DFT results

An Al atom (bonded to 2 C and Cl, and to O of the surface) of intact adsorbed AlMe2Cl on non-crystalline SiO<sub>2</sub> carrying 4.1 OH per nm² of surface (coverage 0.69 per nm²) was studied in PBEsol ΔSCF on r2SCAN+rVV10 geometries (remark: its lab check passed, but had no case like this; one small patch, and a learned potential made the glass; the surface is metastable, as it has a lower form; its calibration, in a metal, may not carry over), where its Al 2p3/2 XPS peak position on a binding-energy scale zeroed at the adsorbate-free surface's vacuum level and calibrated with one measured line equals 78.72 eV.
Within harmonic transition-state theory on rev-vdW-DF2, the reaction CHCCH* → CHC* + CH* on Si-terminated TaSi2(10-12) (remark: this method missed its lab check on barriers; the surface itself rearranges) is found to have a log₁₀ of the forward rate constant k<sub>f</sub> (s⁻¹) at 200 °C of 1.1, a log₁₀ of the forward rate constant k<sub>f</sub> (s⁻¹) at 300 °C of 3.2, a log₁₀ of the forward rate constant k<sub>f</sub> (s⁻¹) at 400 °C of 4.7 and a log10 k<sub>b</sub> (s⁻¹ per site, unit coverages) at 300 °C of 1.3.
Within r2SCAN+rVV10, yttrium and niobium co-doped HfO<sub>2</sub>, monoclinic P21/c polymorph, 3.12% and 3.12% of cation sites respectively (stress-free, one quasi-random Hf30YNbO64 cell) is found to have a monoclinic angle of 99.2 ° and an average volume per cation of 34.33 Å^3.
The reaction C4H11O3Si* + H* → C4H10 + H2O3Si* at a full inhibitor layer of butyltrihydroxysilane (bound by Si(nBu)(OH)3 + OH* → SiC4H11O3* + H2O; 3.6 per nm²) on non-crystalline Al<sub>2</sub>O<sub>3</sub> with 7.2 surface OH groups per square nanometer (1.11 nm² cell) was studied in r2SCAN+rVV10 (remark: one patch of a glass that a learned potential made; the slab has a lower form), where its q<sub>Bader</sub> of the reacting O atom at the transition state equals -1.58 e, its q<sub>Bader</sub> of the reacting H atom at the transition state equals 0.48 e, its q<sub>Bader</sub> of the reacting Si atom at the transition state equals 3.27 e and its q<sub>Bader</sub> of the reacting C atom at the transition state equals -0.66 e.
adsorbed CH<sub>2</sub>CHCHCH<sub>2</sub> on the (211) surface of rhodium (1.07 nm² cell) was studied in rev-vdW-DF2 (remark: at best metastable in rev-vdW-DF2; a forced packing, past saturation), where its surface work function at 4.7 adsorbates/nm² equals 3.93 eV and its Δq<sub>Bader</sub> per adsorbate (mean, negative for electron gain) at 4.7 nm⁻² equals -0.24 e.
Within HSE06, a Si atom (bonded to 4 O at 1.61 to 1.62 Å; 5.9 Å into the amorphous SiO2 from the interface) in a stack of SiO<sub>2</sub> on (001) silicon under 1.5% in-plane biaxial compression (remark: one small model of the interface) is found to have an IAO-derived net atomic charge q(Si) in the ground state of 1.85 e.
Within r2SCAN+rVV10//rev-vdW-DF2, N<sub>2</sub>H<sub>4</sub>* → NH<sub>2</sub>NH* + H* on Cp-precovered Ru(0001) (1.3 Cp/nm²) (1.59 nm² cell) (remark: the same calculation in rev-vdW-DF2 missed its lab check on clean surfaces' barriers) is found to have an activation barrier relative to the adsorbed reactant of 0.93 eV and a reverse barrier height, E<sub>b</sub>,rev, from products at infinite separation on the surface of 1.80 eV.
MoO<sub>2</sub> on Si-terminated Mo<sub>3</sub>Si(110) was studied in detailed balance with unit sticking on optB88-vdW//rev-vdW-DF2 (remark: the same calculation in rev-vdW-DF2 missed its lab check on binding energies), where its log10 k<sub>des</sub>(200 °C) in s⁻¹ equals -41.8, its log10 k<sub>des</sub>(300 °C) in s⁻¹ equals -31.3 and its log10 k<sub>des</sub>(400 °C) in s⁻¹ equals -23.9.